## amorphous In-Zn oxide (In:Zn = 1:5), Zn atom (bonded to 4 O; 2.46 Å from the defect) at interstitial H (charge -1; as a hydroxyl; nearest metals In at 2.3 Å, Zn at 2.4 Å, Zn at 2.5 Å, Zn at 2.5 Å and Zn at 2.6 Å)
DFT-r2SCAN results
remark: not checked against measurements; a learned potential made the glass; metals trap two of the electrons, and in HSE06 such forms are almost never as stable as charge +1; without the cell's charged background, about 0.2 eV higher per unit of positive charge; with the core hole its sign may differ
initial-state Zn 1s binding-energy shift (relative to its element's mean in the defect-free film): 0.19 eV
initial-state Zn 1s binding-energy shift (relative to the same atom without the defect): 0.12 eV

## a-InGaZnO4 at a low density of 5.24 g/cm³, Zn atom (neighbours O at 1.92, 1.95 and 2.34 Å; H at 1.64 Å; nearest metal Zn at 2.64 Å; 1.64 Å from the defect) at interstitial H (charge -1; as H on metal; nearest metals Zn at 1.6 Å, Zn at 1.8 Å, Zn at 3.3 Å, Ga at 3.4 Å and Ga at 3.7 Å)
DFT-r2SCAN results
remark: not checked against measurements; a learned potential made the glass; usually not the lowest form at this charge; without the cell's charged background, about 0.2 eV higher per unit of positive charge; with the core hole its sign may differ
initial-state Zn 1s binding-energy shift (relative to its element's mean in the defect-free film): 0.57 eV
initial-state Zn 1s binding-energy shift (relative to the same atom without the defect): 0.38 eV

## a-In–Ga–Zn–O with cation ratio In:Ga:Zn = 1:3:6, Zn atom (bonded to 4 O; 3.36 Å from the defect) at an O vacancy (charge +2; the missing O was bonded to 1 Ga and 3 Zn; nearest metals Zn at 2.2 Å, Ga at 2.5 Å, Zn at 2.6 Å, Zn at 2.7 Å and Zn at 3.4 Å)
DFT-r2SCAN results
remark: not checked against measurements; a learned potential made the glass; without the cell's charged background, about 0.2 eV higher per unit of positive charge; with the core hole its sign may differ
initial-state Zn 1s binding-energy shift (relative to its element's mean in the defect-free film): 0.05 eV
initial-state Zn 1s binding-energy shift (relative to the same atom without the defect): 0.14 eV

## a-In–Ga–Zn–O with cation ratio In:Ga:Zn = 1:1:2, Zn atom (bonded to 5 O; to 4 O without the defect; 3.55 Å from the defect) at an O vacancy holding one H (charge -1; as H on metal; the missing O was bonded to 1 In, 1 Ga and 2 Zn; nearest metals Zn at 2.0 Å, Ga at 2.0 Å, In at 2.1 Å, Zn at 2.3 Å and Zn at 3.4 Å)
DFT-r2SCAN results
remark: not checked against measurements; a learned potential made the glass; it may ionize in a larger cell; metals trap two of the electrons, and in HSE06 such forms are almost never as stable as charge +1; without the cell's charged background, about 0.2 eV higher per unit of positive charge; with the core hole its sign may differ
initial-state Zn 1s binding-energy shift (relative to its element's mean in the defect-free film): -0.23 eV
initial-state Zn 1s binding-energy shift (relative to the same atom without the defect): -0.47 eV

## a-In–Ga–Zn–O with cation ratio In:Ga:Zn = 1:1:4, Zn atom (bonded to 4 O; 3.82 Å from the defect) at an O vacancy (charge 0; the missing O was bonded to 4 Zn; nearest metals Zn at 1.5 Å, Zn at 1.8 Å, Zn at 1.9 Å, Zn at 3.2 Å and Zn at 3.3 Å)
DFT-r2SCAN results
remark: not checked against measurements; a learned potential made the glass; with the core hole its sign may differ
initial-state Zn 1s binding-energy shift (relative to its element's mean in the defect-free film): -0.11 eV
initial-state Zn 1s binding-energy shift (relative to the same atom without the defect): -0.04 eV

## a-In–Ga–Zn–O with cation ratio In:Ga:Zn = 10:1:1, Zn atom (bonded to 4 O; 2.52 Å from the defect) at interstitial H (charge -1; as a hydroxyl; nearest metals Zn at 2.5 Å, In at 2.6 Å, In at 2.6 Å, In at 3.0 Å and In at 3.3 Å)
DFT-r2SCAN results
remark: not checked against measurements; a learned potential made the glass; it may ionize in a larger cell; metals trap two of the electrons, and in HSE06 such forms are almost never as stable as charge +1; without the cell's charged background, about 0.2 eV higher per unit of positive charge; with the core hole its sign may differ
initial-state Zn 1s binding-energy shift (relative to its element's mean in the defect-free film): -0.01 eV
initial-state Zn 1s binding-energy shift (relative to the same atom without the defect): 0.27 eV

## amorphous In-Ga-Zn oxide (In:Ga:Zn = 2:1:2), Zn atom (bonded to 4 O; 3.21 Å from the defect) at interstitial H (charge -1; as H on metal; nearest metals In at 1.8 Å, In at 2.0 Å, In at 3.0 Å, Ga at 3.0 Å and Zn at 3.2 Å)
DFT-r2SCAN results
remark: not checked against measurements; a learned potential made the glass; usually not the lowest form at this charge; without the cell's charged background, about 0.2 eV higher per unit of positive charge; with the core hole its sign may differ
initial-state Zn 1s binding-energy shift (relative to its element's mean in the defect-free film): 0.24 eV
initial-state Zn 1s binding-energy shift (relative to the same atom without the defect): -0.04 eV

## a-In–Ga–Zn–O with cation ratio In:Ga:Zn = 1:3:2, Zn atom (bonded to 5 O; to 4 O without the defect; 3.69 Å from the defect) at an O vacancy holding one H (charge -1; as H on metal; the missing O was bonded to 1 In, 1 Ga and 1 Zn; nearest metals Zn at 1.8 Å, In at 2.3 Å, Ga at 2.8 Å, Zn at 3.2 Å and Ga at 3.5 Å)
DFT-r2SCAN results
remark: not checked against measurements; a learned potential made the glass; metals trap two of the electrons, and in HSE06 such forms are almost never as stable as charge +1; includes a lasting rearrangement of the glass; without the cell's charged background, about 0.2 eV higher per unit of positive charge; with the core hole its sign may differ
initial-state Zn 1s binding-energy shift (relative to its element's mean in the defect-free film): 0.12 eV
initial-state Zn 1s binding-energy shift (relative to the same atom without the defect): -0.28 eV